NiSi in Pmmn, -4.5% strain along [001], no Poisson relaxation; DFT-PBEsol; density of states within about 0.2 eV of the Fermi energy: 0.254 states/eV per atom; average band velocity magnitude at E<sub>F</sub>: 6.024 10⁵ m/s; strain energy E<sub>s</sub>: 37.18 meV per atom; uniaxial stress (tension positive): -25.27 GPa
NaCl-type AlP; RPBE; density of states within about 0.2 eV of the Fermi energy: 0.331 states/eV per atom; average band velocity magnitude at E<sub>F</sub>: 6.411 10⁵ m/s
WMoS6 in P4/mmm; DFT-r2SCAN; density of states within about 0.2 eV of the Fermi energy: 0.617 states/eV per atom
GaV<sub>3</sub>Ti<sub>3</sub>Ge in R3; DFT-r2SCAN; density of states within about 0.2 eV of the Fermi energy: 1.510 states/eV per atom
MoW<sub>4</sub>N<sub>5</sub> in Cm, uniaxial [100] strain of +2%; DFT-r2SCAN; density of states within about 0.2 eV of the Fermi energy: 0.519 states/eV per atom; strain energy E<sub>s</sub>: 5.065 meV per atom; uniaxial stress (tension positive): 7.814 GPa
MoW in P4/mmm, with the lattice vectors of WRu; RPBE; density of states within about 0.2 eV of the Fermi energy: 1.156 states/eV per atom; average band velocity magnitude at E<sub>F</sub>: 4.927 10⁵ m/s
ZrSeTe in P-6m2; PBE+D3(BJ); density of states within about 0.2 eV of the Fermi energy: 0.426 states/eV per atom
FeCuSe<sub>2</sub> in P3m1, (0001) plane strained biaxially by +1.5%; DFT (LDA); density of states within about 0.2 eV of the Fermi energy: 1.170 states/eV per atom; average band velocity magnitude at E<sub>F</sub>: 1.787 10⁵ m/s; DOS spin polarization near E<sub>F</sub>: -40.86 %; largest on-site spin moment: 3.047 Bohr magnetons
SnAg<sub>2</sub>Au<sub>3</sub> in C2/m, (001) plane strained biaxially by +1.2%; DFT-PBEsol; density of states within about 0.2 eV of the Fermi energy: 0.251 states/eV per atom; mean biaxial stress (tension positive): 2.427 GPa
NbTiO<sub>4</sub> in Cmmm, uniaxial [001] strain of +1%; DFT-PBE; density of states within about 0.2 eV of the Fermi energy: 0.632 states/eV per atom; strain energy E<sub>s</sub>: 0.919 meV per atom; uniaxial stress (tension positive): 2.535 GPa
TaNbC2 in P4/mmm; WC; density of states within about 0.2 eV of the Fermi energy: 0.340 states/eV per atom; average band velocity magnitude at E<sub>F</sub>: 8.559 10⁵ m/s
Pt<sub>3</sub>TiSi<sub>4</sub> in Pm; DFT-PBEsol; density of states within about 0.2 eV of the Fermi energy: 0.566 states/eV per atom
In2B2AsSb3 in Pmm2; DFT-r2SCAN; density of states within about 0.2 eV of the Fermi energy: 0.128 states/eV per atom
MnHgSi in F-43m; DFT-r2SCAN (remark: not the ground state); density of states within about 0.2 eV of the Fermi energy: 0.296 states/eV per atom; average band velocity magnitude at E<sub>F</sub>: 6.610 10⁵ m/s; DOS spin polarization near E<sub>F</sub>: -5.74 %; largest on-site spin moment: 4.326 Bohr magnetons
Ba<sub>2</sub>SbNbO<sub>6</sub> in P4/mmm; DFT-PBE (remark: doubtful); density of states within about 0.2 eV of the Fermi energy: 0.170 states/eV per atom
RbLaCuO3 in Imm2, at 2 GPa; LAK; density of states within about 0.2 eV of the Fermi energy: 0.144 states/eV per atom